## D022 Pd3In, indium-site tungsten, 1 in 8
r2SCAN results
unit-cell edge length a: 4.067 Å
c: 7.657 Å
average distance from the dopant site to its 12 nearest neighbors: 2.752 Å
relative change in volume per atom: -0.916 %

## Hf4ZnInC2 (P-6m2, #187), indium-site cadmium, 1 in 4
rev-vdW-DF2 results
density of states within about 0.4 eV of the Fermi energy: 0.518 states/eV per atom

## GeSiO4 (Cmmm), (010) surface, 9.2 Å film
PBEsol results
surface energy: 1.24 J/m^2

## Zr4Ta2Si3C2 (C2, #5)
r2SCAN results
density of states within about 0.4 eV of the Fermi energy: 0.384 states/eV per atom
GH: 53.55 GPa
Young's modulus (Voigt–Reuss–Hill average): 141.3 GPa
enthalpy of mixing ΔH_mix from the C2/m end members Zr4Ta2C5 and Zr4Ta2Si5: 208.2 meV atom⁻¹
Hill-averaged Poisson ratio: 0.319
longitudinal sound speed in the polycrystalline material: 5.224 km/s

## TaN (P-62m, #189)
HSE06 results
density of states within about 0.4 eV of the Fermi energy: 0.072 states/eV per atom

## AsOF (P21/c), P substituting for O, 12.5% P
r2SCAN+D3(BJ) results
lattice constant b: 4.682 Å
average distance from the dopant site to its 2 nearest neighbors: 2.338 Å
relative change in volume per atom: 7.157 %

## TlNi3O6(0 1 0) (C2/m, #12), 8.4 Å film
HSE06 results
net spin moment: 0.10 μB/atom

## Sc8C3O (R-3m), Ta substituting for Sc (next to 3 C), 1 in 16
r2SCAN results
energy of substitution: 0.10 eV

## FeB-type TiSi (Pnma), (110) surface, 7.9 Å film
PBEsol results
density of states within about 0.2 eV of the Fermi energy: 0.662 states/eV per atom

## MnFeIrAl (R3m), Cu substituting for Ir, 1 in 8
HISS results
remark: doubtful: the cells may be in different spin or electronic states, so their differences needn't come from the stated change
density of states within about 0.4 eV of the Fermi energy: 0.246 states/eV per atom
near-EF spin polarization: -21.49 %
M_tot per cell: 12.65 μ_B
maximum atom-resolved spin moment: 4.161 μ_B

## In6P4AsSb (C2), neutral O interstitial, 36-atom cell, from the pure elements
HSE06 results
remark: doubtful: it includes the strain energy of another functional's geometry
formation enthalpy: -1.30 eV

## YAu2In, slab model of the (11-20) surface, about 9 Å thick (on the ordered crystal's own axes)
r2SCAN results
density of states within about 0.2 eV of the Fermi energy: 0.612 states/eV per atom

## TaFePt2(1 0 0) (I4/mmm, #139), 5.7 Å film
HSE06 results
remark: doubtful: it includes the strain energy of another functional's geometry
surface energy: 2.60 J/m^2

## KNOF2(1 0 0) (Pnma, #62), 6.9 Å film
PBEsol results
calculated minimum direct energy gap: 3.412 eV

## NbSe2Cl2 (P-1, #2), freestanding sheet, 1 layer
r2SCAN+D3(BJ)-ATM results
electron effective mass m*: 1.38 m₀

## Ga2Al3N4P (R3m), neutral Al vacancy (site 2 of 3), 30-atom cell
mBEEF results
density of states within about 0.4 eV of the Fermi energy: 0.062 states/eV per atom

## Hf2RuSi2 (C2/m, #12)
PBEsol results
remark: without LO-TO splitting
top zone-centre optical mode: 449 cm^-1

## TaSnPtS6, freestanding sheet
TM results
density of states within about 0.4 eV of the Fermi energy: 0.317 states/eV per atom

## rock-salt InSe (Fm-3m)
GAM results
density of states within about 0.4 eV of the Fermi energy: 0.518 states/eV per atom

## Ti3MoGa2 (P4/mmm), (110) surface, 11.3 Å film
WC results
remark: doubtful: it includes the strain energy of another functional's geometry
surface energy: 2.04 J/m^2

## SrAg2GeSi (I4mm, #107), silicon-site arsenic, 1 in 5
optB88-vdW results
density of states within about 0.4 eV of the Fermi energy: 0.290 states/eV per atom

## HfZr4NbN6 (P3m1), P substituting for N (site 6 of 6), 1 in 18
r2SCAN+SOC results
density of states within about 0.4 eV of the Fermi energy: 0.327 states/eV per atom

## BaAg5Ga2 (Immm, #71)
PET-OMAD-S (machine-learned potential) results
B0: 66 GPa

## Rb2VCl4Br2(1 0 1) (I4/mmm, #139), 11.5 Å film
r2SCAN+D3(BJ)-ATM results
surface energy: 0.11 J/m^2

## ordered NbS0.5Se1.5 (P-6m2, #187), neutral interstitial nitrogen, 36-atom cell, from the pure elements
r2SCAN results
remark: doubtful: it includes the strain energy of another functional's geometry
formation enthalpy: 1.04 eV

## YSc5P6 (C2/m, #12)
PET-MAD-S 1.6 (machine-learned potential) results
remark: without LO-TO splitting
top zone-centre optical mode: 336 cm^-1

## Sc2LiAlGa (Pmc21, #26)
PET-OMAD-S (machine-learned potential) results
average volume per atom: 19.3 Å^3/atom

## ScIr2In (P4/mmm, #123), iridium-site silver, 1 in 16
SOGGA11 results
remark: doubtful: it includes the strain energy of another functional's geometry
energy of substitution: 0.94 eV

## Hf2MnIr2NiAl2 (P-4m2, #115)
SevenNet-0 (machine-learned potential) results
average volume per atom: 15.0 Å^3/atom

## RbInAs (C2/m, #12), indium-site silicon, 1 in 12
LDA results
remark: doubtful: it includes the strain energy of another functional's geometry
energy of substitution: 1.01 eV

## Ta2Se3 (P21/m), (110) surface, 8.9 Å film
r2SCAN+SOC results
electron affinity (EA): 3.47 eV

## Ca2MgWO6 (P21/c), (010) surface, 8.3 Å film
GAM results
valence band maximum below the vacuum level: 5.46 eV